wurtzite GaN co-doped with Be (8.33% of cation sites) and Ge (8.33% of cation sites), stress-free, one quasi-random Ga40Be4Ge4N48 cell / r²SCAN+rVV10 / mean Bader charge of Ga 1.66 e / mean Bader charge of Be 1.73 e / mean Bader charge of Ge 2.07 e / mean Bader charge of N -1.70 e